Simulation summary

formula & symmetry & theory & result \\
\hline
NaGaSnS4 & I-4 & hybrid DFT (HSE06) & theoretical E$_{gap}$ 3.50 eV \\
CdAlSbS & R3m & hybrid DFT (HSE06) & theoretical smallest valence-to-conduction band separation at the same k-point 1.02 eV; density ρ 4.45 g/cm^3; formation energy with respect to competing phases 14 meV/atom \\